First-principles data

[HSE06 on r2SCAN geometries] Si (space group Fd-3m), in biaxial tension in (100), equal strains in the plane, free along its normal (remark: not checked against measurements; a rough estimate, from a coarse k-mesh): theoretical biaxial strength estimated at the peak-stress strain from r2SCAN = 17.9 GPa
[RPBE] GaN (space group P63mc), wurtzite structure, in biaxial tension in (10-10), equal strains in the plane, free along its normal (remark: not checked against measurements; in r2SCAN an instability sets in before the peak): first-peak true stress of the perfect crystal in biaxial tension = 26.6 GPa, biaxial engineering strain at peak stress = 14.9 %
[r²SCAN] hexagonal SiC (space group P6₃mc), 4H, biaxial tension, εxx = εyy, σzz = 0, z ⊥ (112̄0) (remark: not checked against measurements): first-peak true stress of the perfect crystal in biaxial tension = 46.3 GPa, biaxial engineering strain at peak stress = 16 %, ideal strength normalized by the biaxial modulus = 0.080
[PBEsol] cubic CoSi₂ (space group Fm3̄m), CaF2-type, (111) biaxial tension, equal in-plane strains, zero out-of-plane normal stress (remark: not checked against measurements; in r2SCAN an instability sets in before the peak): first-peak true stress of the perfect crystal in biaxial tension = 31.9 GPa, biaxial engineering strain at peak stress = 20 %
[PBEsol] Mo (space group Im-3m), in biaxial tension in (100), equal strains in the plane, free along its normal (remark: not checked against measurements): first-peak true stress of the perfect crystal in biaxial tension = 29.1 GPa, biaxial engineering strain at peak stress = 8 %
[HSE06 on r2SCAN geometries] monoclinic Ga₂O₃ (space group C2/m), β-Ga2O3-type structure, b < c < a, β = 104°, equibiaxial tensile strain in the (001) plane, relaxed along the plane normal (remark: not checked against measurements; in r2SCAN an instability sets in before the peak): theoretical biaxial strength estimated at the peak-stress strain from r2SCAN = 27.5 GPa
[r²SCAN] monoclinic HfO₂ (space group P2₁/c), baddeleyite-type, a < b < c setting, β = 100°, isotropic in-plane tensile strain in (100), stress-free along the normal (remark: not checked against measurements; the functionals may not fail in the same way): first-peak true stress of the perfect crystal in biaxial tension = 15.7 GPa, biaxial engineering strain at peak stress = 5 %, ideal strength normalized by the biaxial modulus = 0.036
[r²SCAN] RuAl (space group Pm-3m), in biaxial tension in (110), equal strains in the plane, free along its normal (remark: not checked against measurements; run without spin, though a magnetic state lies lower at the highest stress; in r2SCAN an instability sets in before the peak): first-peak true stress of the perfect crystal in biaxial tension = 24.2 GPa, biaxial engineering strain at peak stress = 11.1 %, ideal strength normalized by the biaxial modulus = 0.057